DFT results

1. CsRb₂BiV₂O₈ (P3̄m1, no. 164): derived from HSE06, and from the study of self-trapping (r2SCAN, with the carrier's self-interaction removed) computed band gap minus the self-trapped hole level depth 2.85 eV